| crystal | space group | method | result |
|---|---|---|---|
| TlCeCdBr6 | P-31c | r2SCAN+U | average Bader charge of Tl 0.75 e; average Bader charge of Ce 2.01 e; average Bader charge of Cd 1.11 e; average Bader charge of Br -0.64 e |
| SrNi12Si6 | R-3m | r2SCAN | interband ε2 at 3 eV 9.5; interband ε2 at 5 eV 7.5 |
| K3CeNp3S8 | R-3m | r2SCAN+rVV10 | density of states at the Fermi level 0.56 per eV per atom |
| SrBi3O4I3 | I4mm | r2SCAN+rVV10 | mh* (ab plane) 0.67 m0 |